Computed values

Crystal	Space group	Theory	Result
PbLa2Te4	I-42d	strained cells' levels (r2SCAN, without spin-orbit coupling)	electrons' deformation potential 0.8 eV
antifluorite Li2Te	-	DFT (r2SCAN)	bulk modulus 27 GPa
2H delafossite CuAlO2	-	hybrid DFT (HSE06)	birefringence at 193 nm on HSE06's bands 1.438; refractive index at 193 nm on HSE06's bands 1.57
MgSb2	Immm	r2SCAN+rVV10	plasma frequency along a 4.92 eV; plasma frequency along b 4.84 eV; plasma frequency along c 6.34 eV; highest plasma frequency of any direction 6.34 eV